Calculations on Rb2Sb4O11 in #12 with r2SCAN yield an electron mass (at 18° from [101]) of 0.36 m_e, an electron mass (along b) of 0.38 m_e and an electron mass (at 31° from [10−1]) of 0.46 m_e.
With r2SCAN, we obtain for AlZr3 in #59 a unscreened plasma energy of free electrons of 2.76 eV, a least unscreened plasma energy over polarisations of 2.28 eV, a lowest plasmon of 16.05 eV, a sunlight absorbed by an opaque piece of 40 %, a daylight through a 10 nm film of 19 % and a width of hyperbolic range of 0.00 eV.